Calculated properties

LAK ΔSCF on r2SCAN geometries run on amorphous indium gallium zinc oxide with an atomic ratio of In:Ga:Zn = 10:1:1, O atom (of a hydroxyl; neighbours Ga at 1.86 Å (which has 5 O), In at 2.24 Å (6 O); H at 0.996 Å; 1.0 Å from the defect) at interstitial H (charge +1; as a hydroxyl; nearest metals Ga at 2.4 Å, In at 2.6 Å, In at 2.8 Å, In at 2.9 Å and Zn at 3.2 Å) (remark: a learned potential made the glass; includes a lasting rearrangement of the glass; without the cell's charged background, about 0.2 eV higher per unit of positive charge) finished: EB(O 1s) − ⟨EB(O 1s, defect-free film)⟩ = 1.62 eV
r2SCAN ΔSCF on r2SCAN+rVV10 geometries run on clean Mo(110) surface, N atom (bonded to 2 C and Si, and to Mo of the surface) of intact adsorbed SiH3(NMe2), adsorbate coverage of 0.89 per nm² (remark: its lab check passed, but had no case like this; at best metastable, as a reacted form is lower) finished: EB(N 1s) (EF = 0, calibrated to one experimental line) = 398.85 eV
r2SCAN on HSE06 geometries run on α-Ge, sulfur–vacancy pair (Vac_Ge–S_Ge), at the measured lattice, charge +1, spin 1/2, about Cs symmetry, nucleus: Ge with 4 Ge at 2.44 to 2.48 Å, 2.48 Å from the atom with the most spin, mean of 2 alike (remark: probably depends on the cell's size; sensitive to the k-mesh; rough, as it's sensitive to the k-mesh; the isotropic part lacks core polarization) finished: isotropic ⁷³Ge hyperfine constant = -7.96 MHz, ⁷³Ge anisotropic hf coupling A_aniso (A∥ = A_iso + 2A_aniso) = -2.32 MHz
r2SCAN+rVV10 run on Si(110) slab with H atoms on the remaining surface sites, band of the Ge-Si stretch of SiH bonded to two Cl and Ge (one mode per cell) at the reacting site after the step SiHCl3(g) → SiHCl2* + Cl* (at two bonded surface atoms (bare Ge and bare Ge)), A_cell = 1.3 nm² (remark: the product may have lower forms) finished: harm. freq. = 331 cm^-1, harmonic band position after H → D exchange = 321 cm^-1